compound	symmetry	theory	density of states at the Fermi energy [per eV per atom]
SrLa14Mg	P4/mmm	r²SCAN	1.34